Crystal; Symmetry; Theory; Mean interband ε2 from 800 to 2500 nm
Zr2NiPdCu2Ga2; P-4m2; r2SCAN; 29